First-principles data

transition-state theory on r2SCAN+rVV10 run on amorphous Al2O3 with 7.2 OH/nm², reaction GeH4 → GeH3* + H* (with the H going to the surface's O), 1.11 nm² surface unit cell, gas-phase pressure of 10 Pa (remark: this method missed its lab check on sticking probabilities; includes a surface proton's move; one patch of a glass that a learned potential made; the product can fall back, so it assumes a further step that takes 1 s; the slab has a lower form; with estimated vibrations) finished: log₁₀ of the net reaction rate per surface site (s⁻¹) at 150 °C, side reactions ignored = -14.2, log₁₀ of the net reaction rate per surface site (s⁻¹) at 250 °C, side reactions ignored = -13.7, log₁₀ of the net reaction rate per surface site (s⁻¹) at 350 °C, side reactions ignored = -13.4, log₁₀ of the net reaction rate per surface site (s⁻¹) at 450 °C, side reactions ignored = -13.1
transition-state theory on rev-vdW-DF2//r2SCAN+rVV10 run on hydroxylated monoclinic ZrO2(-111), with 4.5 bridging OH per nm², reaction O-H* + MoO2Cl2 → O-MoOCl2(OH)*, 1.33 nm² cell, gas at 10 Pa (remark: this method missed its lab check on sticking probabilities; includes a rearrangement of the surface; the product can fall back, so it assumes a further step that takes 1 s; with estimated vibrations) finished: log₁₀ of the net reaction rate per surface site (s⁻¹) at 150 °C, side reactions ignored = -1.2, log₁₀ of the net reaction rate per surface site (s⁻¹) at 250 °C, side reactions ignored = -1.0, log₁₀ of the net reaction rate per surface site (s⁻¹) at 350 °C, side reactions ignored = -1.0, log₁₀ of the net reaction rate per surface site (s⁻¹) at 450 °C, side reactions ignored = -1.0
transition-state theory on rev-vdW-DF2//r2SCAN+rVV10 run on amorphous Si3N4 with 4.3 NH2 and 4.3 NH per nm², carrying the product of Ru(tmm)(CO)3 → Ru(tmm)(CO)2* + CO, reaction Ru(tmm)(CO)2* + H2 → Ru(tmm)(CO)(H2)* + CO, 1.16 nm² surface unit cell, gas-phase pressure of 10 Pa (remark: not checked against measurements; a lower path may exist; its edge-sharing tetrahedra may be unusually reactive; one patch of a glass that a learned potential made; the slab has a lower form; with estimated vibrations) finished: log₁₀ of the net reaction rate per surface site (s⁻¹) at 150 °C, side reactions ignored = -18.0, log₁₀ of the net reaction rate per surface site (s⁻¹) at 250 °C, side reactions ignored = -13.8, log₁₀ of the net reaction rate per surface site (s⁻¹) at 350 °C, side reactions ignored = -10.9, log₁₀ of the net reaction rate per surface site (s⁻¹) at 450 °C, side reactions ignored = -8.9
transition-state theory on ωB97M-V//r2SCAN+rVV10 run on amorphous SiO2 with 4.1 OH/nm², reaction Ru(dmbd)(CO)3 → Ru(dmbd)(CO)2* + CO (Ru(dmbd)(CO)3 = tricarbonyl(2,3-dimethylbutadiene)ruthenium) at a full inhibitor layer of trimethoxy(propyl)silane (bound by Si(nPr)(OMe)3 + H* → SiC5H13O2* + CH4O; 2.8 per nm²), 1.45 nm² surface unit cell, gas-phase pressure of 10 Pa (remark: not checked against measurements; from a constrained structure, not a true saddle; one patch of a glass that a learned potential made; the final products' energy is unknown; the slab has a lower form; with estimated vibrations) finished: log₁₀ of the net reaction rate per surface site (s⁻¹) at 150 °C, side reactions ignored = -52.1, log₁₀ of the net reaction rate per surface site (s⁻¹) at 250 °C, side reactions ignored = -42.8, log₁₀ of the net reaction rate per surface site (s⁻¹) at 350 °C, side reactions ignored = -36.5
transition-state theory on rev-vdW-DF2//r2SCAN+rVV10 run on W (110), bare, reaction HfCp2Cl2 → C10H9Cl2Hf* + H* (by C-H scission; HfCp2Cl2 = dichlorobis(cyclopentadienyl)hafnium) at a full inhibitor layer of acetic acid (bound by AcOH → C2H3O2* + ½ H2; 7.4 per nm²), less one molecule per cell,, 1.48 nm² surface unit cell, gas-phase pressure of 10 Pa (remark: not checked against measurements; from a constrained structure, not a true saddle; its electronic state is in doubt; the final products' energy is unknown; with estimated vibrations) finished: log₁₀ of the net reaction rate per surface site (s⁻¹) at 150 °C, side reactions ignored = -50.0, log₁₀ of the net reaction rate per surface site (s⁻¹) at 250 °C, side reactions ignored = -40.8, log₁₀ of the net reaction rate per surface site (s⁻¹) at 350 °C, side reactions ignored = -34.5
transition-state theory on ωB97M-V//r2SCAN+rVV10 run on amorphous HfO2 with 6.7 OH/nm², reaction O-H* + HfCp2Me2 → O-Hf(C5H5)2Me* + CH4 (HfCp2Me2 = bis(cyclopentadienyl)dimethylhafnium) at a full inhibitor layer of bis(dimethylamino)dimethylsilane (bound by SiMe2(NMe2)2 + H* → SiC4H12N* + C2H7N; 1.7 per nm²), less one molecule per cell,, 1.19 nm² surface unit cell, gas-phase pressure of 10 Pa (remark: not checked against measurements; one patch of a glass that a learned potential made; with estimated vibrations) finished: log₁₀ of the net reaction rate per surface site (s⁻¹) at 150 °C, side reactions ignored = -3.0, log₁₀ of the net reaction rate per surface site (s⁻¹) at 250 °C, side reactions ignored = -2.5, log₁₀ of the net reaction rate per surface site (s⁻¹) at 350 °C, side reactions ignored = -2.6
transition-state theory on r2SCAN+rVV10 run on Ru (0001), bare, reaction [C4H7O]* + HfCp(NMe2)3 → NMe2* + [C4H7O]Hf(C5H5)(NMe2)2* (HfCp(NMe2)3 = (cyclopentadienyl)tris(dimethylamido)hafnium) at a full inhibitor layer of butanal (bound by butanal → C4H7O* + ½ H2; 3.8 per nm²), less one molecule per cell,, 1.57 nm² surface unit cell, gas-phase pressure of 10 Pa (remark: not checked against measurements; from a constrained structure, not a true saddle; the product can fall back, so it assumes a further step that takes 1 s; with estimated vibrations) finished: log₁₀ of the net reaction rate per surface site (s⁻¹) at 150 °C, side reactions ignored = -4.3, log₁₀ of the net reaction rate per surface site (s⁻¹) at 250 °C, side reactions ignored = -5.6, log₁₀ of the net reaction rate per surface site (s⁻¹) at 350 °C, side reactions ignored = -7.9
transition-state theory on r2SCAN+rVV10 run on Cu (111), bare, reaction [C5HF6O2]* + Hf(NMe2)4 → NMe2* + [C5HF6O2]Hf(NMe2)3* (Hf(NMe2)4 = tetrakis(dimethylamido)hafnium) at a full inhibitor layer of hexafluoroacetylacetone (enol) (bound by Hhfac → C5HO2F6* + ½ H2; 2.7 per nm²), less one molecule per cell,, 1.48 nm² surface unit cell, gas-phase pressure of 10 Pa (remark: not checked against measurements; the product can fall back, so it assumes a further step that takes 1 s; with estimated vibrations) finished: log₁₀ of the net reaction rate per surface site (s⁻¹) at 150 °C, side reactions ignored = -4.8, log₁₀ of the net reaction rate per surface site (s⁻¹) at 250 °C, side reactions ignored = -7.4, log₁₀ of the net reaction rate per surface site (s⁻¹) at 350 °C, side reactions ignored = -9.1